First-principles data

Task: estimate the harmonic transition-state theory on optB88-vdW//rev-vdW-DF2 result for the surface reaction SiHF2_ads → SiHF_ads + F_ads on C54-type TiSi2(131) terminated by both Si and Ti atoms (axis convention a < b < c) (remark: the same calculation in rev-vdW-DF2 missed its lab check on barriers).
Answer: log10(k_1/s⁻¹), forward step, T = 200 °C 11.4, log10(k_1/s⁻¹), forward step, T = 300 °C 11.7, log10(k_1/s⁻¹), forward step, T = 400 °C 11.8 and log₁₀(k_−1/s⁻¹), reverse step, per site with θ = 1 for each reacting adsorbate, T = 300 °C 7.6

Task: estimate the RPBE//rev-vdW-DF2 result for the reaction Ru(MeCp)* + H* → Ru* + MeCpH* on Ru(0001) (MeCpH: 1-methylcyclopentadiene) (remark: this method puts whole depositions too far uphill).
Answer: surface reaction energy ΔE, each adsorbate in its own cell 1.32 eV

Q: What does ωB97M-V/C-PCM//B3LYP-D4 give for the aqueous cleavage of the Si-Si bond of SiH3-SiH3 (a cluster model of silicon) by F⁻ with NH4⁺ (associative reaction path, 1 M etchant as a preformed complex, 3 added explicit waters) (remark: this method missed its lab check; rough, as its top isn't a saddle)?
A: The ΔG‡(25 °C, largest rise from reactants or any earlier minimum) is 91.1 kJ/mol and the decadic logarithm of the Eyring–Polanyi rate per bond in s⁻¹ at 25 °C with the pre-formed etchant complex at 1 mol dm⁻³ is -3.2.

Task: estimate the LAK on r²SCAN geometries result for an O atom (bonded to 1 In, 1 Ga and 2 Zn; 3.74 Å from the defect) at interstitial H (charge +1; as a hydroxyl; nearest metals Ga at 2.4 Å, In at 2.7 Å, Ga at 2.8 Å, Zn at 2.9 Å and Ga at 2.9 Å) in low-density a-InGaZnO4 model with ρ = 5.53 g·cm⁻³ (remark: such values missed their lab check; a learned potential made the glass).
Answer: ¹⁷O C_Q 1.11 MHz

Q: What does r2SCAN meta-GGA give for substitutional S on the O site (SO) in m-HfO2 (O sublattice position coordinated by 3 Hf atoms, mean separation 2.08 Å, total spin magnetization 1 μB (charge state +1), 0 μB (charge state 0)) (remark: it has rearranged away from the named sites; one charge is never the lowest (negative U); such energies were too low in their lab check)?
A: The E_em for electron capture at q = +1 (vertical, if radiative) is 2.48 eV and the Franck-Condon photoionization energy for electron release from charge 0 is 4.57 eV.

Q: What does r²SCAN with HSE06 band edges give for Br on O's site in beta-Ga2O3 (C2/m) (on the 4i site with 3 Ga neighbours at a mean 1.91 Å) (remark: the carriers may be the host's own; a charge may not be stable; a further charge may be stable; this method missed its lab check)?
A: The most positive stable charge is 2 e.

Q: What does DLPNO-CCSD(T)/CBS//B3LYP-D4 plus ωB97M-V/SMD solvation with no outer waters give for the ligand-exchange equilibrium [In(H2O)6]³⁺ + C3H6NO2⁻ ⇄ [In(C3H6NO2)(H2O)4]²⁺ + 2 H2O in aqueous medium (ligand, in any protonation state: L-alaninate) (remark: the same calculation in ωB97M-V/SMD missed its lab check; the method's mean absolute error on like measurements is 9.5 log units)?
A: The log₁₀ K_bind (25 °C) is 20.7.

Q: What does DFT-LDA give for rutile TiO2 with 1 Zn_Ti and 1 V_O per 12-f.u. cell (lowest-energy configuration found, zero stress, space group Pm, axes of the ideal rutile cell with a ≤ b) (remark: not checked against measurements; the cell is polar, so this may be a frozen ferroelectric's response; undoped rutile TiO2 comes out much too soft; includes local shifts around the defects)?
A: The ionic polarisation using formal charges is 11.6 μC/cm².

Q: What does ωB97M-V//ωB97X-D3(BJ) give for gaseous WHCl (name: chlorohydridotungsten)?
A: The W(5d) character of the attached electron's orbital at the anion's equilibrium geometry is 89 %, the Cl(3p) character of the attached electron's orbital at the anion's equilibrium geometry is 9 % and the RMS radius of the excess-electron orbital in the relaxed anion is 1.5 Å.

Task: estimate the r²SCAN + T-matrix and Boltzmann transport result for Ga on B's site in zinc-blende BP (F-43m) (neutral) (remark: this method missed its lab check).
Answer: lattice heat conductivity for 1 × 10¹⁷ defects per cubic centimetre at 300 K 468 W/m·K, k_L (300 K, defect conc. 1e18 cm⁻³) 436 W/m·K, k_L (300 K, defect conc. 1e19 cm⁻³) 329 W/m·K, k_ph (300 K, defect conc. 1e20 cm⁻³) 166 W/m·K and lattice thermal conductivity at 300 K for a defect concentration of 1 × 10²¹ cm⁻³ 57.2 W/m·K

Q: What does rev-vdW-DF2 give for an ordered monolayer of the silanetriol C12H25F3O3Si (O-H* + R-Si(OH)3 → O-Si(OH)2R* + H2O, R = 12,12,12-trifluorododecyl) on α-SiO2(0001) (quartz) bearing 9.7 geminal Si-OH groups per nm² (molecules packed at 4.87 per nm², 1 to a cell) (remark: not checked against measurements; the silanes aren't cross-linked; includes a rearrangement of the surface)?
A: The monolayer formation energy per molecule from the uncoated substrate and the vapor (negative values favorable) is -1.34 eV and the reaction energy per unit area relative to the uncoated surface and gas-phase molecules (negative = favorable) is -6.5 eV/nm².

Task: estimate the TASK result for an O vacancy near the interface of amorphous HfO2 on amorphous InGa3Zn2O8 (2.0 Å into the amorphous HfO2 from interface 1, at a site bonded to 3 Hf + 1 Zn) (remark: one site in one model; shallow levels aren't counted; includes a wider rearrangement of the stack; a lower structure may be missing).
Answer: equilibrium charge state over the entire bandgap of amorphous InGa3Zn2O8 2 e